Task: estimate the detailed balance with unit sticking on optB88-vdW//rev-vdW-DF2 result for AlH2(iPr-amd) adsorbed on Al-terminated θ-CuAl2(001) (iPr-amd: N,N'-diisopropylacetamidinate) (remark: the same calculation in rev-vdW-DF2 missed its lab check on binding energies).
Answer: log10 of the desorption rate constant in s⁻¹ (200 °C) 1.4

Q: What does detailed balance with unit sticking on rev-vdW-DF2 give for Al(CH3CH(CH2)CH3)F2 adsorbed on Al/Ru-terminated RuAl(110) (remark: this method missed its lab check on binding energies)?
A: The log10 of the desorption rate constant in s⁻¹ (200 °C) is -2.3, the log10 of the desorption rate constant in s⁻¹ (300 °C) is 1.2 and the log10 of the desorption rate constant in s⁻¹ (400 °C) is 3.6.

Q: What does detailed balance with unit sticking on RPBE//rev-vdW-DF2 give for ZrCl3 adsorbed on Al-terminated D023-ZrAl3(110) (remark: the same calculation in rev-vdW-DF2 missed its lab check on binding energies)?
A: The log10 of the desorption rate constant in s⁻¹ (200 °C) is -0.8, the log10 of the desorption rate constant in s⁻¹ (300 °C) is 2.4 and the log10 of the desorption rate constant in s⁻¹ (400 °C) is 4.6.